Calculated properties

The reaction [C4H11O3Si]* + Ru(tmm)(CO)3 → [C4H11O3Si]Ru(tmm)(CO)2* + CO (Ru(tmm)(CO)3 = tricarbonyl(trimethylenemethane)ruthenium) at a full inhibitor layer of butyltrihydroxysilane (bound by Si(nBu)(OH)3 → SiC4H11O3* + H*; 2.8 per nm²), less one molecule per cell, on methylated amorphous SiO₂ with 2.8 Si-CH₃/nm² and 1.4 OH/nm² (model of SiOCH) (at a gas pressure of 10 Pa, in a 1.45 nm² simulation cell) was studied in transition-state theory on r²SCAN+rVV10 (remark: not checked against measurements; an unconfirmed saddle; one patch of a glass that a learned potential made; the slab may have a lower form; with estimated vibrations), where its Arrhenius activation energy of the reaction from the adsorbed state at 250 °C equals 2.01 eV, its log10 of the prefactor of the reaction from the adsorbed state in s⁻¹ at 250 °C equals 13.1, its log10 of the first-order rate constant for reaction of the adsorbed species, in s⁻¹, at 250 °C equals -6.3, its log10(k_rev/s⁻¹) at 250 °C equals 8.3 and its log10 of the reaction probability at 250 °C equals -17.1.